bare Al(111) slab, surface Al atom (bonded to 7 Al, and to 2 O of the adsorbate; 0.2 Å above the adsorbate-free surface's top heavy atom) beside reacted RuO4 (split into O3Ru (on Al) and O (on Al)), coverage 0.91 per nm² by r2SCAN+rVV10 (remark: other products may be lower) => shortest Al–Al bond length 2.74 Å, longest Al-Al bond distance 2.99 Å, distance from Al to the nearest O atom of the adsorbate 1.82 Å, length of the longest aluminum–oxygen bond to the adsorbed species 1.83 Å